Calculated properties

* the reaction Al(CH3)3F* + PtF5* → Al(CH3)2F* + Pt(CH3)F5* on Pt(111): harmonic transition-state theory on RPBE//rev-vdW-DF2 (remark: a bond is so stretched that an adsorbate may be little more than its pieces; a lower minimum lies just before the saddle; only an estimate, as no saddle converged) log10(k_f/s⁻¹) at 200 °C, per site at unit coverages 3.6, log10(k_f/s⁻¹) at 300 °C, per site at unit coverages 5.1, log10(k_f/s⁻¹) at 400 °C, per site at unit coverages 6.2
* Pca2_1 ZrO2 (101) slab in vacuum (8 cation layers), polarization along c, 1 F⁻ adsorbed on the positive surface and 1 H⁺ on the negative surface per 37 Å² cell: HSE06 on r2SCAN+rVV10 geometries (remark: not checked against measurements; the bare film is only metastable) E_ads per charge pair put on the faces of the bare film by taking up HF (negative if favourable) -3.410 eV
* monoclinic InGaZnO4 [P2/m, #10], complex of a nitrogen atom occupying an oxygen lattice site and a lithium atom occupying a zinc lattice site, cation-ordered structure, O site coordinated by 2 Ga + 2 Zn, average distance 2.03 Å, total magnetic moment 2 μB for q = +2 and 1 μB for q = +1, metastable configuration for q = +2: DFT-HSE06 (remark: one charge is never the lowest (negative U); such energies were too low in their lab check) vertical luminescence energy for conduction-band electron capture, initial defect charge +2 0.59 eV, vertical optical ionization energy, hole to the valence band, initial charge state +2 2.43 eV
* fluorinated α-Al2O3(0001), with 10.2 F per nm², ligand transfer F* + SiCl2(CH3)2 → Cl* + SiFCl(CH3)2, which hands Cl to a top Al atom (originally bonded to 2 O and 2 F), 1.37 nm² cell: ωB97M-V//r2SCAN+rVV10 (remark: not checked against measurements; the starting site has a lower form) relative energy of the most stable bound configuration found, referenced to the separated reactants -1.26 eV, reaction energy from the most strongly bound state found to the separated products 0.98 eV
* amorphous In-Ga-Zn oxide (In:Ga:Zn = 1:4:1), O atom (bonded to 2 In and 1 Ga at 1.85 to 2.17 Å), defect-free, quenched sample 6: DFT-r2SCAN (remark: such values missed their lab check; a learned potential made the glass) ¹⁷O quadrupolar coupling constant C_Q 5.07 MHz, η_Q 0.53
* reaction Ni(tmeda)Cl2(g) → Ni(s) + 5/2 C(s) + N2(g) + 7/2 CH4(g) + 2 HCl(g), tmeda: tetramethylethylenediamine: optB88-vdW//rev-vdW-DF2 (remark: this method missed its lab check, putting depositions too far uphill) reaction energy without zero-point or thermal corrections -0.92 eV, Gibbs free energy of reaction at 200 °C and 1 bar partial pressure of each gas -5.42 eV, Gibbs free energy of reaction at 300 °C and 1 bar partial pressure of each gas -6.22 eV, Gibbs free energy of reaction at 400 °C and 1 bar partial pressure of each gas -7.02 eV
* Al(C2H5)(hfac) adsorbed on Al/Cu-terminated θ-CuAl2(101), hfac: hexafluoroacetylacetonate: RPBE//rev-vdW-DF2 (remark: the same calculation in rev-vdW-DF2 missed its lab check) formation energy w.r.t. Al(s) + CH4(g) + H2O(g) + HF(g) + H2(g) 11.17 eV
* tetragonal IrO2 [P4_2/mnm, #136], one P atom captured by the O monovacancy, P coordination: 3 Ir + 1 O, vacancy E_f included, P ref.: PH3 with H2 evolved, O ref.: pure element: DFT-r2SCAN (remark: not checked against measurements) dissolution energy neglecting zero-point vibrations 2.72 eV, ZPE-corrected solution energy 2.58 eV
* α-cristobalite SiO2(101) with 4.9 single silanols per nm², band of the bend of OH bonded to Si (mixed with the torsion of OH bonded to Si; the lower in wavenumber of 2 such; one mode per cell) at the reacting site after the step O-HfI3* + NH3 → O-HfI2(NH2)* + HI (earlier: HfI4 binds at O-H and loses I as HI), 1.6 nm² cell: DFT-PBEsol (remark: such values missed their lab check in r2SCAN+rVV10; another conformer than in r2SCAN+rVV10; the product may have lower forms) harmonic frequency ω 864 1/cm
* amorphous HfO2 with 6.7 OH per nm², F atom (bonded to S, and to Hf of the surface) of intact adsorbed SF4, coverage 0.84 per nm²: r2SCAN ΔSCF on r2SCAN+rVV10 geometries (remark: not checked against measurements; one small patch, and a learned potential made the glass) shift in fluorine 1s binding energy from that of fluorine bonded to sulfur at a distance of 1.66 Å in SF4 vapour -2.70 eV, initial-state part of the F 1s shift (relative to F bonded to S in gaseous SF4, 1.66 Å from its heavy neighbour) -0.69 eV, final-state (screening) part of the F 1s shift (relative to F bonded to S in gaseous SF4, 1.66 Å from its heavy neighbour) -2.01 eV
* elementary step Al(CH3)2Cl* ⟶ Al(CH3)Cl* + CH3* on RuAl(100) (Al termination) precovered with 11.2 CO/nm², surface cell area 1.07 nm²: r2SCAN+rVV10//rev-vdW-DF2 (remark: the same calculation in rev-vdW-DF2 missed its lab check on clean surfaces' barriers; the layer rearranges into a higher form than its reference, and a lower one may exist; the barrier may be far too high, as the top wasn't joined to the reactant; no saddle, as the path falls straight to the products) barrier along the proposed path, relative to the adsorbed reactant 2.92 eV, barrier along the proposed path, relative to the gas-phase reactant 2.58 eV
* single Co adatom on Ni-substituted Cu(111) (Ni in 1/4 of the top layer): r2SCAN+rVV10 (remark: not checked against measurements; the added element's arrangement is assumed) E_d (hopping, easiest direction) 0.312 eV
* reactant complex (RC) for the insertion reaction WOF4 + SiF2 → WO(SiF3)F3 in the gas phase, spin singlet: ωB97X-D3(BJ) length of the W–F bond that is cleaved in the reaction 1.95 Å, MBO of the W–F bond that breaks in the reaction 0.68, separation of the tungsten and silicon atoms between which the reaction forms a bond 3.27 Å, bond order (Mayer) of the W–Si bond formed on going from reactants to products 0.04, separation of the silicon and fluorine atoms between which the reaction forms a bond 2.17 Å, bond order (Mayer) of the Si–F bond formed on going from reactants to products 0.28
* clean Mo(110), ordered monolayer of the thiol C6HF5S (R-SH → RS* + ½ H2, R = pentafluorophenyl), areal density 3.58 nm⁻², 2-molecule supercell: r2SCAN+rVV10 on rev-vdW-DF2 geometries (remark: not checked against measurements) energy change per molecule on reaction of the gas with the uncoated surface (negative if energy is released) -2.97 eV, bare-surface work function Φ_0 4.77 eV
* amorphous In-Ga-Zn oxide (In:Ga:Zn = 2:1:3), O atom (bonded to 1 In, 2 Ga and 1 Zn at 1.83 to 2.40 Å), defect-free, quenched sample 6: DFT-r2SCAN (remark: such values missed their lab check; a learned potential made the glass) ¹⁷O quadrupolar coupling constant C_Q 3.20 MHz, η_Q 0.86
* N_O centre near the interface of Al2O3-capped GaN(0001), 1.1 Å into amorphous Al2O3 from interface 2 (N face, (000-1), of GaN), site bonded to 3 Al: TASK (remark: one site in one model; the same calculation in HSE06 missed its lab check) Fermi level position above the GaN VBM where the stable charge state changes between 0 and -1 1.35 eV
* β-Ga2O3 [C2/m], Ca on Ga's site next to Sn on Ga's site, in its lowest form at each charge: DFT-HSE06 (remark: the supercell may bias an open shell's anisotropy; it may have changed its form; not checked against measurements) E_form(ε_biax = -2%) − E_form(ε_biax = 0), (001) plane, q = +1, E_F = E_V 580 meV
* ordered Hf0.5Zr0.5O2 [Pc, #7], complex of an oxygen monovacancy and an oxygen monovacancy, first O site with 2 Hf and 1 Zr neighbours (average 2.11 Å), second O site with 2 Hf and 2 Zr neighbours (average 2.19 Å), total moment 1 μB in the +3 charge state and 0 μB in the +2 state, +3 state in a metastable structure: DFT-r2SCAN (remark: one charge is never the lowest (negative U); the pair isn't bound at some charges) ΔQ (+3/+2) 2.65 amu^½ Å, largest atomic displacement between the +3 and +2 charge states 0.11 Å
* adsorbate-free TiN(100), reaction SiH2Cl2 → SiH2Cl* + Cl* (dissociative adsorption), 1.16 nm² surface cell: r2SCAN+rVV10 (remark: this method missed its lab check on barriers; its electronic state is in doubt) activation barrier from the adsorbed state 0.36 eV, apparent barrier referenced to separated reactants -1.44 eV, reverse activation energy 0.22 eV
* silicon-rich amorphous SiN:H containing 13 at.% hydrogen (modeled as Si52N56H16), one N2 molecule: rev-vdW-DF2 on r2SCAN+rVV10 geometries (remark: not checked against measurements; the glass is a bond-switching model; for the intact gas, which may also react with the glass; may be too low, as a cell with no path isn't counted; in some cells the gas reacts beyond the saddle, or the gas is partly an ion, which semilocal DFT favours) median permeation barrier over 3 cells (highest point on the lowest-barrier path through the glass, relative to the free gas) 4.05 eV, median migration energy E_m of 3 model cells (deepest site to the peak of the lowest-barrier path across the glass) 4.19 eV
* vapor-phase ligand metathesis of Sn(CH3)4 with GeH4 giving SnH(CH3)3 and GeH3CH3: transition-state theory with Eckart tunneling on CCSD(T)//ωB97X-D3(BJ) (remark: not checked against measurements; its basis overbinds saddles with such heavy atoms, so the barrier is probably too low) base-10 logarithm of the limiting high-pressure rate constant k_∞ in cm³ molecule⁻¹ s⁻¹ at 100 °C -53.0, base-10 logarithm of the limiting high-pressure rate constant k_∞ in cm³ molecule⁻¹ s⁻¹ at 200 °C -44.4, base-10 logarithm of the limiting high-pressure rate constant k_∞ in cm³ molecule⁻¹ s⁻¹ at 300 °C -38.9, base-10 logarithm of the limiting high-pressure rate constant k_∞ in cm³ molecule⁻¹ s⁻¹ at 400 °C -34.9
* orthorhombic ZrSi2 [Cmcm, #63], F_i migration: DFT-r2SCAN (remark: not checked against measurements) E_m in the (010) plane (w/o ZPE) 0.63 eV, ZPE-corrected diffusion barrier in the (010) plane 0.60 eV
* hexagonal MoP [P-6m2, #187], vacancy-assisted gold migration, at a P lattice site with a paired P vacancy, rich limits bounded by the pure elements or by spontaneously forming vacancies, no competing compounds included: RPBE on r2SCAN geometries (remark: the same calculation in r2SCAN missed its lab check; diffusion in real samples may be far faster) activation energy for diffusion including vacancy formation in the molybdenum-rich limit 3.11 eV, activation energy for diffusion including vacancy formation in the phosphorus-rich limit 4.36 eV
* C [Fd-3m], Ge on C's site next to interstitial C, charge +1, spin 1/2, about C1 symmetry, nucleus: C with 4 C at 1.50 to 1.56 Å, 2.28 Å from the atom with the most spin: DFT-HSE06 A_iso(¹³C) 33.5 MHz, b(¹³C) (where A∥ = a + 2b) 5.24 MHz, Voronoi atomic spin population ρ 0.040 electrons, PAW-sphere s spin population of the atom 0.005 electrons, atomic p spin population ρ_p (PAW sphere) 0.024 electrons